1. potassium dithioferrate (KFeS2) (C2/c, no. 15): r2SCAN + spin-orbit coupling magneto-crystalline anisotropy energy density K_MCA 0.050 MJ/m³
2. Co6Ge2C (P4/mmm, no. 123): r2SCAN + spin-orbit coupling magneto-crystalline anisotropy energy density K_MCA -0.14 MJ/m³, magnetocrystalline energy -0.015 meV per magnetic atom
3. ZrFeAl (Amm2, no. 38): r2SCAN + spin-orbit coupling magneto-crystalline anisotropy energy density K_MCA 0.25 MJ/m³, magnetocrystalline energy 0.075 meV per magnetic atom
4. V11Al (Immm): r2SCAN + spin-orbit coupling magneto-crystalline anisotropy energy density K_MCA 0.014 MJ/m³, magnetocrystalline energy 0.0024 meV per magnetic atom
5. V2CrPt9 (P4/mmm): r2SCAN + spin-orbit coupling magneto-crystalline anisotropy energy density K_MCA -0.55 MJ/m³, magnetocrystalline energy -0.20 meV per magnetic atom
6. ScFeRh4Al2 (P4/mmm): r2SCAN + spin-orbit coupling magneto-crystalline anisotropy energy density K_MCA -0.014 MJ/m³, magnetocrystalline energy -0.0099 meV per magnetic atom
7. FeCo2B (Pnma, no. 62): r2SCAN + spin-orbit coupling magneto-crystalline anisotropy energy density K_MCA 0.95 MJ/m³, magnetocrystalline energy 0.075 meV per magnetic atom, μ₀H_K 1.4 T, magnetic hardness parameter √(K/(μ₀M_s²)) 0.64, upper bound on (BH)_max 581 kJ/m³
8. Ti5VZn2 (I4/mmm, no. 139): r2SCAN + spin-orbit coupling magneto-crystalline anisotropy energy density K_MCA -0.098 MJ/m³, magnetocrystalline energy -0.079 meV per magnetic atom
9. CoRu (Pmma, no. 51): r2SCAN + spin-orbit coupling magneto-crystalline anisotropy energy density K_MCA 0.72 MJ/m³, magnetocrystalline energy 0.11 meV per magnetic atom
10. Ti4VNi3 (P4/mmm, no. 123): r2SCAN + spin-orbit coupling magneto-crystalline anisotropy energy density K_MCA 0.023 MJ/m³, magnetocrystalline energy 0.0079 meV per magnetic atom
11. CaVGe3 (P63/mmc, no. 194): r2SCAN + spin-orbit coupling magneto-crystalline anisotropy energy density K_MCA 0.017 MJ/m³, magnetocrystalline energy 0.0097 meV per magnetic atom
12. Ca3Ni8Ag (R3m, no. 160): r2SCAN + spin-orbit coupling magneto-crystalline anisotropy energy density K_MCA 0.088 MJ/m³, magnetocrystalline energy 0.012 meV per magnetic atom